Computed values

cubic ordered Al0.25In0.75 in Pm-3m / PBEsol (remark: doubtful: it includes the strain energy of another functional's geometry) / mixing enthalpy (reference states: Al and In, both in space group Fm-3m): 111.7 meV atom⁻¹
AlIn in P4/mmm / PBE (remark: doubtful: the cell and its end members may not have kept one structure) / mixing enthalpy (reference states: Al and In, both in space group Fm-3m): 182.9 meV atom⁻¹